First-principles data

When regular O site near the interface between amorphous In3GaZn2O8 and amorphous HfO2 on top of it (3.9 Å into the amorphous In3GaZn2O8 from interface 2, total charge +1, reaction: O-H → H on another O, sought towards the channel's middle) is calculated with HISS + transition-state theory with a kT/h prefactor (remark: one path at one site in one model; the products have a lower arrangement; not checked against measurements), the log10 k_−1 (k_−1 in s⁻¹, reverse step, ZPE-corrected) at 125 °C is 0.0 and the log10 k_−1 (k_−1 in s⁻¹, reverse step, ZPE-corrected) at 400 °C is 5.5.
When the splitting of SiF3-OGe(OH)3 (model cluster for the oxide of SiGe) at its Si–O bond with OH⁻ as the etchant in aqueous medium (3 added explicit waters, c(etchant) = 1 mol/L, along the associative path) is calculated with LC-ωPBE-D3(BJ)/SMD//B3LYP-D4 (remark: this method missed its lab check; the vibrations don't confirm a saddle), the ΔG_TS4 relative to the sum of the isolated reactants (Si-O scission, T = 25 °C) is -21.1 kJ mol⁻¹.
When aniline adsorbed on bare AlN(10-10) (molecularly adsorbed at 1.08 per nm²) is calculated with HSE06-D3//r2SCAN+rVV10 (remark: not checked against measurements), the adsorption energy E_ads (negative = exothermic) is -2.51 eV.
We ran transition-state theory on r2SCAN-D4//PBE0-D3(BJ) on the gas-phase reaction Si(iBu)(OMe)3 → SiH(OMe)3 + Me2C=CH2 (remark: not checked against measurements) and found that its log10[k∞(200 °C)/s⁻¹] is -18.8, its log10[k∞(300 °C)/s⁻¹] is -13.2 and its log10[k∞(400 °C)/s⁻¹] is -9.3.